Crystal & Space group & Theory & Remark & Magnetic moment [μB per atom] \\
\hline
lanthanum thallium oxide La3TlO & Pm-3m, No. 221 & r2SCAN meta-GGA & - & 0.00 \\
HfSbTe & C2/m, No. 12 & r2SCAN meta-GGA & - & 0.00 \\
manganese gallium oxide MnGa4O8 & C2/m, No. 12 & r2SCAN meta-GGA & the magnetic order is undecided & 0.23 \\
CaCu5-type SrCu5 & - & optB86b-vdW & - & 0.00 \\
intermetallic ThPtAl6 & P4/mmm, No. 123 & r2SCAN meta-GGA & - & 0.00 \\
intermetallic PaRu2 & Cmmm, No. 65 & r2SCAN meta-GGA & - & 0.00 \\
C40 chromium disilicide & P6222, No. 180 & HSE06 hybrid DFT & - & 0.00 \\
yttrium bismuth telluride Y3BiTe3 & P21/m, No. 11 & r²SCAN+rVV10 & - & 0.00 \\
intermetallic Er3Pt & Pnma, No. 62 & r2SCAN meta-GGA & 4f moments left out; the magnetic order is undecided & 0.10 \\
copper indium aluminum selenide Cu2InAlSe4 & I-4, No. 82 & r²SCAN+rVV10 & - & 0.00 \\
germanium(IV) selenide & I-42d, No. 122 & r2SCAN meta-GGA & - & 0.00 \\
barium bismuth indium oxide Ba2BiInO6 & Fm-3m, No. 225 & r²SCAN+rVV10 & - & 0.00 \\
Mn3(SeO3)4 & P21/c, No. 14 & r²SCAN+U+rVV10 & the magnetic order is undecided & 0.00 \\
magnesium vanadium oxide Mg8V5O16 & Cm, No. 8 & r²SCAN+U & the magnetic order is undecided & 0.17 \\
Y2Rh3Sn5 & Cmc21 & r2SCAN meta-GGA & - & 0.00 \\
hafnium titanium nitride HfTiN & C2/m, No. 12 & r2SCAN meta-GGA & - & 0.00 \\
V2ReC & P63/mmc & r2SCAN meta-GGA & - & 0.00 \\
Ba7B4S13 & C2/c, No. 15 & HSE06 hybrid DFT & - & 0.00 \\
SmMg2H7 & P41212 & HSE06+D3 & 4f moments left out & 0.00 \\
Tl2WO4 & C2 & r²SCAN+rVV10 & - & 0.00 \\
LiSmMo2O8 & I-4 & r2SCAN meta-GGA & 4f moments left out & 0.00 \\
intermetallic Li3YBi2 & P-3m1, No. 164 & r2SCAN meta-GGA & - & 0.00 \\
Ge2Se & Cmcm, No. 63 & optB86b-vdW & - & 0.00 \\
Au2TeS & Cm, No. 8 & r²SCAN+D4 & - & 0.00 \\
Cd3Te2Se & Cc & r²SCAN+rVV10 & - & 0.00 \\
V2Te2O9 & Fdd2 & HSE06 hybrid DFT & - & 0.00 \\
L12 Pt3Sn & Pm-3m, No. 221 & r²SCAN+rVV10 & - & 0.00 \\
Hf2Zr3Ge2Sb2 & Cmcm & r²SCAN+rVV10 & - & 0.00 \\
ZnFeF4 & Cmmm & r²SCAN+U & - & 0.00 \\
diyttrium tritelluride & Fddd, No. 70 & r²SCAN+rVV10 & - & 0.00 \\
intermetallic KAg4In8 & I4/mmm, No. 139 & r2SCAN meta-GGA & - & 0.00 \\
strontium titanium tantalum oxide Sr3TiTa4O15 & Pc, No. 7 & r2SCAN meta-GGA & - & 0.00 \\